First-principles data

PBEsol on r2SCAN geometries predicts that an extra Bi atom in amorphous Ti37Al27C36 (relaxed from the largest voids, mean over sites) (remark: the same calculation in r2SCAN missed its lab check; a learned potential made the glass; other atoms move most in some hops; an estimate, as the glass settled further at some sites; single hops understate the barrier to diffusion) has an E$_{sol}$ at the TS of the minimum-barrier hop (vs. bulk Bi) of 3.09 eV.
PBEsol on r2SCAN geometries predicts that an Al atom inserted into amorphous TaN (optimized from starting points in the largest free-volume pockets, avg. over sites) (remark: the same calculation in r2SCAN missed its lab check; a learned potential made the glass; some hops end in hardly any well; some hops don't start from their lowest state; an estimate, as the glass settled further at some sites; single hops understate the barrier to diffusion) has an E$_{sol}$ at the TS of the minimum-barrier hop (vs. bulk Al) of 1.56 eV.
PBEsol on r2SCAN geometries predicts that an Ag atom inserted into amorphous Ni$_{60}$Nb$_{40}$ (optimized from starting points in the largest free-volume pockets, avg. over sites) (remark: not checked against measurements; a learned potential made the glass; other atoms move most in some hops) has an E$_{sol}$ at the TS of the minimum-barrier hop (vs. bulk Ag) of 3.06 eV.